We ran PBEsol on hydrogen impurity at the CSL Σ5 (210)[001] symmetric tilt boundary in fcc copper (one segregated atom for every 0.86 nm² of boundary) (remark: the same calculation in r2SCAN missed its lab check) and found that its segregation energy from an interstitial site in bulk Cu (negative if bound) (most stable site) is -0.26 eV.